r2SCAN run on KBa3Sr4Ir4Ta4O24 in P-43m finished: shear modulus = 91 GPa, Young's modulus = 237 GPa
r2SCAN+rVV10 run on MnV4O8(AsO4)3 in P-4 finished: shear modulus = 44 GPa, Young's modulus = 103 GPa
r2SCAN+rVV10 run on CuRhP2O7 in P21 finished: shear modulus = 48 GPa, Young's modulus = 120 GPa
r2SCAN run on Cu9Al in Pmmn finished: shear modulus = 52 GPa, Young's modulus = 140 GPa
r2SCAN run on SrAu4Zn2 in I4/mmm finished: shear modulus = 21 GPa, Young's modulus = 59 GPa
r2SCAN run on Fe2(TeO3)3 in Pnma finished: shear modulus = 35 GPa, Young's modulus = 90 GPa
r2SCAN run on Mn5GaB2 in I4/mcm finished: shear modulus = 107 GPa, Young's modulus = 254 GPa
PBEsol run on ZrRh2Bi in I4/mmm finished: shear modulus = 47 GPa, Young's modulus = 128 GPa
r2SCAN run on TiVN in P4/nmm finished: shear modulus = 140 GPa, Young's modulus = 351 GPa
r2SCAN run on Sc4SiN3 in P63/mmc finished: shear modulus = 125 GPa, Young's modulus = 299 GPa
r2SCAN run on Pd2CuAg in Fm-3m finished: shear modulus = 27 GPa, Young's modulus = 78 GPa
r2SCAN+rVV10 run on NaTeO3F in P21/c finished: shear modulus = 23 GPa, Young's modulus = 58 GPa
r2SCAN run on RuSi2O6 in P42/mnm finished: shear modulus = 180 GPa, Young's modulus = 449 GPa
r2SCAN run on Zr8RuRh3Cu4Sn8 in P-4 finished: shear modulus = 58 GPa, Young's modulus = 151 GPa
r2SCAN+rVV10 run on NaIn2Ga in Pnma finished: shear modulus = 11 GPa, Young's modulus = 31 GPa
r2SCAN run on Co3Ir in P2/c finished: shear modulus = 94 GPa, Young's modulus = 249 GPa
r2SCAN run on ordered Sr0.5Ca0.5O2 in C2/m finished: shear modulus = 36 GPa, Young's modulus = 93 GPa
r2SCAN run on MnReO5 in I-4 finished: shear modulus = 20 GPa, Young's modulus = 45 GPa
r2SCAN run on Ag8In3 in C2/m finished: shear modulus = 21 GPa, Young's modulus = 59 GPa
r2SCAN run on BaCuSb in P63/mmc finished: shear modulus = 32 GPa, Young's modulus = 80 GPa
r2SCAN run on Sc7GaN7 in P4/mmm finished: shear modulus = 134 GPa, Young's modulus = 319 GPa
r2SCAN run on ScGe2 in Cmcm finished: shear modulus = 60 GPa, Young's modulus = 146 GPa
r2SCAN run on Hf6Ge7Se7 in I4/mmm finished: shear modulus = 61 GPa, Young's modulus = 152 GPa
PBEsol run on pyrochlore Y2Ti2O7 in Fd-3m finished: shear modulus = 106 GPa, Young's modulus = 271 GPa